Computed values

Within r2SCAN, TiNbMoZn(110) surface (P4mm, No. 99) (t$_{film}$ = 6.9 Å) is found to have a mean distance to the nearest neighbour of 2.670 Å, a distance between the film's outermost nuclei of 4.645 Å and a shortest distance between two atoms of 2.617 Å.